V_Si near the interface of ZrO$_2$ over SiO$_2$ on Si(001), Si side of interface 1 (upper Si(001) face adjoining SiO$_2$), depth 7.2 Å, site with 4 Si neighbors by HSE06 (remark: one site in one model; one charge is only metastable; a nearby site is lower; a lower state of another sort isn't counted; this method missed its lab check) => optical (vertical) transition level ε$_{opt}$(+2→+1) above the valence band edge of Si 0.05 eV, E(q = +1, geometry of q = +2) − E(q = +1, relaxed geometry) 0.15 eV, optical (vertical) transition level ε$_{opt}$(+1→+2) above the valence band edge of Si -0.28 eV, E(q = +2, geometry of q = +1) − E(q = +2, relaxed geometry) 0.18 eV, ΔQ (+2/+1) 2.2 amu^½ Å
V_Si near the interface of Hf$_{0.5}$Zr$_{0.5}$O$_2$ over SiO$_2$ on Si(001), Si side of interface 1 (upper Si(001) face adjoining SiO$_2$), depth 1.7 Å, site with 4 Si neighbors by HSE06 (remark: one site in one model; one charge is only metastable; a nearby site is lower; a lower state of another sort isn't counted; includes a wider rearrangement of the stack; not converged with the cell's size; this method missed its lab check) => optical (vertical) transition level ε$_{opt}$(-1→-2) above the valence band edge of Si 1.20 eV, E(q = -2, geometry of q = -1) − E(q = -2, relaxed geometry) 0.06 eV, optical (vertical) transition level ε$_{opt}$(-2→-1) above the valence band edge of Si 0.84 eV, E(q = -1, geometry of q = -2) − E(q = -1, relaxed geometry) 0.30 eV, ΔQ (-1/-2) 4.9 amu^½ Å